DFT results

| crystal | system | functional | remark | result |
|---|---|---|---|---|
| polar orthorhombic (Pca21) HfO2 with Sr on 6.25% of the cation sites and compensating vacancies on 3.12% of the O sites | (001) film at -2% biaxial strain, one quasi-random Hf30Sr2O62 cell, uniform polarization reversal with oxygen crossing the cation planes, through Pbcm | HSE06 on r2SCAN+rVV10 geometries | not checked against measurements | switching barrier 141.8 meV per formula unit |
| Al,Cl-codoped polar orthorhombic Hf0.5Zr0.5O2 (Pca2₁) with Al on 6.25% of cation sites and Cl on 3.12% of anion sites | zero stress, one Hf15Zr15Al2O62Cl2 SQS supercell, coherent switching, oxygen moving across the cation planes, Pbcm pathway | LDA | not checked against measurements | switching barrier 125.5 meV per formula unit; energy of the reversed state relative to the start, with the dopants left in place 0.4 meV per formula unit; spontaneous polarization (half the charge switched along c) 71.6 μC/cm² |